Computed values

## precursor complex for gas-phase protolysis, Sc(N(CH3)2)3 + N2H4 → Sc(N(CH3)2)2(NH2NH) + HN(CH3)2, total electron spin 0
ωB97X-D3(BJ) results
Sc-N distance (bond that the reaction breaks): 2.04 Å
Sc-N Mayer bond order (bond that the reaction breaks): 0.77
H-N distance (bond that the reaction breaks): 1.02 Å
H-N Mayer bond order (bond that the reaction breaks): 0.97
Sc-N distance (bond that the reaction forms): 2.33 Å
Sc-N Mayer bond order (bond that the reaction forms): 0.41

## the first intermediate in the aqueous cleavage of the Sc-N bond of ScCl2(H2O)-NHSc(OH)2(H2O) (a cluster model of ScN) by H2O2 (keeping its O-O bond), 3 further explicit waters, etchant at 1 mol/L, a path on which the metal first binds the new group; at this point: with the bond whole and a new group other than water on the metal
B3LYP-D4/C-PCM results
Sc-N distance (bond to the leaving group): 2.173 Å